Calculated properties

* B8N7P [Pm], +1.6% uniaxial strain along [010]: PET-MAD-S 1.6 (machine-learned potential) V/N 6.6 Å³ per atom
* VWN₂ [No. 156]: MACE-MPA-0 (machine-learned potential) lowest zone-center optical phonon frequency (negative if imaginary) 81.89 cm^-1